{"compound": "AuZn5", "space_group": "Cmmm, No. 65", "method": "DFT (LDA)", "R at 589 nm [%]": 85.87, "index of refraction at 589 nm": 1.129, "optical constant k at λ = 589 nm": 5.236, "index of refraction at 193 nm": 0.626, "optical constant k at λ = 193 nm": 1.719}
{"compound": "BaMg3O6Sr2", "space_group": "C2, No. 5", "system": "+4.5% shear strain between [100] and [010]", "method": "EV93", "orientationally averaged effective hole mass (harmonic average) [m₀]": 3.039}
{"compound": "Gd2InNi2", "space_group": "P4/mbm, No. 127", "method": "DFT-HSE06", "magnetic moment [μ_B/atom]": 2.9}
{"compound": "ST12 Ge", "method": "DFT-PBEsol", "orientationally averaged effective hole mass (harmonic average) [m₀]": 0.172, "expt.": "Ge (Fd-3m): hole mass = 0.28 m_e (298 K)"}
{"compound": "AuI4Tl", "space_group": "C2/m, No. 12", "method": "mTASK", "effective mass of electrons [m₀]": 0.39}
{"compound": "Co3Fe2Ni4", "space_group": "C2/m, No. 12", "method": "SevenNet-0 (machine-learned potential)", "G_Hill [GPa]": 48.71, "aggregate Young's modulus Y (VRH) [GPa]": 131.4, "νH": 0.349, "longitudinal sound velocity vl (polycrystalline) [km s⁻¹]": 4.893, "speed of sound (shear waves, polycrystal) [km s⁻¹]": 2.358, "Debye temperature ΘD from the average sound velocity [K]": 354.6}
{"compound": "LaBiO3", "space_group": "P-3m1", "method": "MACE-MPA-0 (machine-learned potential)", "ΔHf [eV/atom]": -2.5}
{"compound": "Ta2MoWSi2C6", "space_group": "Cm", "system": "+1.2% biaxial strain in the (001) plane", "method": "SevenNet-l3i5 (machine-learned potential)", "atomic volume [A^3/atom]": 13}